r2SCAN meta-GGA predicts that cubic FeCaSrRaO6 (F-43m) has an average DOS within approximately ±0.2 eV of the Fermi level of 0.413 states/eV per atom, a spin polarisation near the Fermi level of -99.94 % and a maximum local spin moment of 2.385 μB.
vdW-DF-cx gives monoclinic Pt4Pd (C2/m) (at 12 GPa) an average DOS within approximately ±0.2 eV of the Fermi level of 1.738 states/eV per atom.
SCAN predicts that 3R-TaS2 (R3m) (+1% uniaxial strain along [1-100]) has an average DOS within approximately ±0.2 eV of the Fermi level of 0.759 states/eV per atom and an average Fermi velocity of 2.657 10⁵ m/s.
DFT (PBEsol) gives Ir3CuAl4 (Pmmm) an average DOS within approximately ±0.2 eV of the Fermi level of 0.375 states/eV per atom.
vdW-DF predicts that orthorhombic In2RhCa (Cmcm) has an average DOS within approximately ±0.2 eV of the Fermi level of 0.523 states/eV per atom.
HSE06 hybrid DFT gives hexagonal VMoCr2N4 (P-6m2) (-2.25% biaxial strain in the (0001) plane, other dimensions held) an average DOS within approximately ±0.2 eV of the Fermi level of 0.312 states/eV per atom, an E_strain of 24.28 meV per atom and an avg. in-plane stress (+ = tension) of -20.84 GPa.
r2SCAN meta-GGA predicts that trigonal Sn2AuAgCe2 (P3m1) has an average DOS within approximately ±0.2 eV of the Fermi level of 0.389 states/eV per atom, a spin polarisation near the Fermi level of 85.80 % and a maximum local spin moment of 0.995 μB.
DFT (PBEsol) predicts that orthorhombic CuZn3La4 (Pmm2) has an average DOS within approximately ±0.2 eV of the Fermi level of 1.065 states/eV per atom.
WC predicts that orthorhombic Au3Zr (Pmmn) (+3% biaxial strain in the (010) plane) has an average DOS within approximately ±0.2 eV of the Fermi level of 0.537 states/eV per atom.
DFT-LDA gives PtAu8 (I4/mmm) an average DOS within approximately ±0.2 eV of the Fermi level of 0.310 states/eV per atom.
r²SCAN+D3(BJ) predicts that monoclinic Nb2PdSe6 (C2/m) (+1.5% biaxial strain in the (100) plane) has an average DOS within approximately ±0.2 eV of the Fermi level of 0.538 states/eV per atom, an E_strain of 2.015 meV per atom and an avg. in-plane stress (+ = tension) of 1.006 GPa.
r2SCAN meta-GGA gives IrNi3SiGe (P-6m2) an average DOS within approximately ±0.2 eV of the Fermi level of 0.574 states/eV per atom.
AM05 gives tetragonal Ga4Ru2TaTi (P4mm) an average DOS within approximately ±0.2 eV of the Fermi level of 0.678 states/eV per atom.
DFT (PBEsol) predicts that hexagonal PdYbAs (P-62m) (at 2 GPa) (remark: doubtful: the pseudopotential, basis or grid may have caused an error) has an average DOS within approximately ±0.2 eV of the Fermi level of 0.480 states/eV per atom.
SG4 predicts that epsilon-Ti2N (+2.4% biaxial strain in the (100) plane) has an average DOS within approximately ±0.2 eV of the Fermi level of 0.503 states/eV per atom, an E_strain of 15.34 meV per atom and an avg. in-plane stress (+ = tension) of 8.522 GPa.
TPSS predicts that tetragonal V2Se (P4/nmm) has an average DOS within approximately ±0.2 eV of the Fermi level of 0.813 states/eV per atom.
r²SCAN+D4 predicts that CsCd4Bi3 (P4/mmm) has an average DOS within approximately ±0.2 eV of the Fermi level of 0.110 states/eV per atom.
r²SCAN+SOC predicts that hexagonal ReUB3 (P63/mmc) (+2.4% uniaxial strain along [11-20]) has an average DOS within approximately ±0.2 eV of the Fermi level of 0.848 states/eV per atom, an E_strain of 10.41 meV per atom and a σ (uniaxial, tension positive) of 11.82 GPa.
DFT (PBEsol) predicts that PrPtPdAl (P63mc) (on the lattice of PrPtPdIn) has an average DOS within approximately ±0.2 eV of the Fermi level of 2.332 states/eV per atom, a spin polarisation near the Fermi level of 79.06 % and a maximum local spin moment of 1.900 μB.
r2SCAN meta-GGA predicts that Co3NiAl4 (P3m1) has an average DOS within approximately ±0.2 eV of the Fermi level of 0.598 states/eV per atom, a spin polarisation near the Fermi level of -40.39 % and a maximum local spin moment of 1.820 μB.
HSE06 hybrid DFT gives EuCa6 (R-3) (+1.2% biaxial strain in the (0001) plane) (remark: doubtful: the average over energy may be far from the value at the Fermi level itself, and can even change the other way) an average DOS within approximately ±0.2 eV of the Fermi level of 0.999 states/eV per atom.
PBEsol+SOC gives tetragonal Al4Rh2Fe (I4/mmm) an average DOS within approximately ±0.2 eV of the Fermi level of 0.406 states/eV per atom.
DFT (PBEsol) predicts that orthorhombic Pt7Mn (Cmmm) (-1.5% biaxial strain in the (001) plane) has an average DOS within approximately ±0.2 eV of the Fermi level of 1.217 states/eV per atom, a spin polarisation near the Fermi level of 21.46 %, a maximum local spin moment of 3.583 μB, an E_strain of 6.319 meV per atom and an avg. in-plane stress (+ = tension) of -4.763 GPa.
SOGGA11 gives rhombohedral ZnCuNiY (R3m) (+2% uniaxial strain along [11-20]) an average DOS within approximately ±0.2 eV of the Fermi level of 0.614 states/eV per atom, an average Fermi velocity of 4.887 10⁵ m/s, an E_strain of 1.891 meV per atom and a σ (uniaxial, tension positive) of 1.902 GPa.
PBEsol+D3(BJ) predicts that orthorhombic SiCAs2 (Pmn21) has an average DOS within approximately ±0.2 eV of the Fermi level of 0.086 states/eV per atom.
r2SCAN meta-GGA predicts that tetragonal ordered LuIn0.5Ga0.5 (P4/mmm) (remark: doubtful) has an average DOS within approximately ±0.2 eV of the Fermi level of 0.509 states/eV per atom and an average Fermi velocity of 5.177 10⁵ m/s.
DFT (PBEsol) gives tetragonal Al2Pd5Y (I4/mmm) (at 20 GPa) an average DOS within approximately ±0.2 eV of the Fermi level of 0.231 states/eV per atom.
When AlNi3 (Pm-3m) is measured, the shear modulus is 77.8 GPa (L1_2), the Young's modulus is 203.1 GPa (L1_2) and the C11 is 223 GPa (L1_2, single crystal, 298 K). DFT (PBEsol) predicts that L12 AlNi3 has an average DOS within approximately ±0.2 eV of the Fermi level of 0.889 states/eV per atom, an average Fermi velocity of 2.392 10⁵ m/s, a spin polarisation near the Fermi level of -38.06 %, a modulus of rigidity (Hill average) of 95.92 GPa, an E_VRH of 248.8 GPa and an elastic modulus C11 of 271.9 GPa.
r²SCAN+D3(BJ) gives 1T-NbSe2 (P-3m1) an average DOS within approximately ±0.2 eV of the Fermi level of 0.599 states/eV per atom, an average Fermi velocity of 4.552 10⁵ m/s, a modulus of rigidity (Hill average) of 30.14 GPa, an E_VRH of 73.45 GPa, an E − E_2H of 25.82 meV per atom and a Poisson's ratio νH in the Hill approximation of 0.218.
SOGGA gives orthorhombic PdPtCo2 (Pmmm) an average DOS within approximately ±0.2 eV of the Fermi level of 1.142 states/eV per atom, an average Fermi velocity of 3.077 10⁵ m/s, a spin polarisation near the Fermi level of -68.05 %, a maximum local spin moment of 1.841 μB, a magnetocrystalline anisotropy per atom (positive favours an easy axis over an easy plane) of 0.413 meV per atom and a MAE per unit volume (positive for easy-axis anisotropy) of 5.227 MJ/m³.
r²SCAN+rVV10 gives NiPd5Si3 (I-4m2) an average DOS within approximately ±0.2 eV of the Fermi level of 0.472 states/eV per atom.
vdW-DF3-opt2 predicts that tetragonal AlAu2Cu5 (I4/mmm) has an average DOS within approximately ±0.2 eV of the Fermi level of 0.292 states/eV per atom.